DFT results

DFT-HSE06 run on hcp Au, uniaxial strain ∥ [11-20]: +0.5% finished: theoretical band gap Eg = 0.00 eV; vs expt.: unstrained Au (Fm-3m): band gap 0 eV (a metal, no gap)
r2SCAN+D3(BJ) run on HfSr2S4 (Pbam) finished: hole effective mass mh* harmonically averaged over directions = 0.643 m0
r2SCAN+D4 run on Rb3CsTeHI (Imm2), [100], [010] shear strain component = +3% finished: average high-frequency dielectric constant = 3.188, directionally averaged long-wavelength refractive index = 1.786
r2SCAN+D3(BJ) run on Mg3ZnO4 (Pmm2) (remark: doubtful: it includes the strain energy of another functional's geometry) finished: formation enthalpy = -2.67 eV per atom
DFT (LDA) run on ZnO (P63mc) finished: theoretical smallest direct gap = 0.684 eV; vs expt.: ZnO (hexagonal, P63mc): band gap 3.3 eV
r2SCAN+D3(BJ) run on ordered Bi2S1.5Se0.5Te (R3m) finished: average volume per atom = 29.2 Å3/atom
DFT-r2SCAN run on RhScLiSb (F-43m) finished: theoretical band gap Eg = 1.01 eV
r2SCAN-L run on Al4Pd3Ir (P4/mmm) finished: theoretical band gap Eg = 0.00 eV
DFT-r2SCAN run on Zn3S2Se (R3m), +4.5% biaxial strain in the (0001) plane finished: theoretical band gap Eg = 2.03 eV
TM run on RbCN (Pmmn) finished: hole effective mass mh* harmonically averaged over directions = 3.571 m0
DFT-HSE06 run on α-ThSi2-type LaGe2 (I41/amd), uniaxial strain ∥ [001]: +0.5% (remark: without LO-TO splitting) finished: ω_max(Γ) = 218 cm⁻¹
PET-OMat-S (machine-learned potential) run on AlGa2CuLa (I-4m2) finished: lowest optical phonon frequency at Γ (imaginary shown as negative) = 59.45 cm⁻¹
DFT-PBEsol run on alpha-Li2O, [001] axis strained by +1%, remaining dimensions unchanged finished: mean NN distance = 1.992 Å, minimum first-shell distance around Li = 1.992 Å, d_max from Li to its first coordination shell = 1.992 Å
HSE12 run on PtLiF6 (R-3) finished: density of states N(E) averaged over approximately EF ± 0.2 eV = 0.608 states/eV per atom
SevenNet-0 (machine-learned potential) run on CuNb2 (I4/mcm) finished: formation enthalpy = 0.05 eV per atom
WC run on Cu2BaP2 (I4/mmm) finished: density of states N(E) averaged over approximately EF ± 0.2 eV = 0.481 states/eV per atom